Computed values

With GGA-PBE, we obtain for BaLaScO₄ [Cmc2₁] a mass per unit volume of 5.74 g/cm^3, an energy above the convex hull of competing phases of 47 meV atom⁻¹ and a cohesive energy of the solid of 6.46 eV/atom. With HSE, we obtain for LiAg2PS4 [I-42m] a theoretical minimum vertical gap between the valence and conduction bands of 2.92 eV. Calculations on LiNiFeO4 [P2/m] with r²SCAN yield a mass per unit volume of 4.47 g/cm^3, an energy above the convex hull of competing phases of 66 meV atom⁻¹ and a cohesive energy of the solid of 4.65 eV/atom. With r²SCAN, we obtain for Na₂GeOS₂ [Cmc2₁] a mass per unit volume of 2.64 g/cm^3, an energy above the convex hull of competing phases of -8 meV atom⁻¹ and a cohesive energy of the solid of 3.80 eV/atom. Calculations on Bi₂S₁₁ [Pmn2₁] with DD-r²SCANH with spin-orbit coupling yield a theoretical energy gap of 2.2 eV. Calculations on NiMnTi₂O₆ [P1] (transition: Curie) with r²SCAN+U fit to orders yield a Curie-Weiss temperature from energy mapping of -48 K. With r²SCAN, we obtain for Rb3Na2Lu5O10 [C2/m] a cell volume per atom of 15 Å³ per atom. Calculations on Li₈Ta₈OS₁₅ [Cm] with r²SCAN yield an elastic shear modulus of 62.8 GPa and a Young modulus of 153 GPa. With r²SCAN, we obtain for LiBeN [P2₁/c] a magnetic moment per atom of 0.0 μ_B/atom. With r²SCAN, we obtain for lithium nickelate (LiNiO₂) [C2] (remark: the magnetic order is undecided) a maximum atomic magnetic moment μ_max of 1.43 μB, a μ0M of 0.00 T and an energy by which FM order is favored over the best competing order of -74 meV per magnetic atom. With r²SCAN, we obtain for CuFe(CN)₃ [P1̄] a theoretical energy gap of 0.8 eV. Calculations on K2PdBi2 [Cmcm] with GGA-PBE yield a heat of formation of -0.4 eV/atom.